Calculated properties

compound; symmetry; system; functional; result
Ba2HfNbO6; I4/mmm; P substituting for O, 1 in 18; PBEsol; D(E) averaged from about 0.4 eV below to about 0.4 eV above E_F 0.193 states/eV per atom
ScHf3N2; P-3m1; H_i[0] defect, 36-atom cell, chemical potentials of the pure elements; MACE-MPA-0 (machine-learned potential); energy of formation -1.04 eV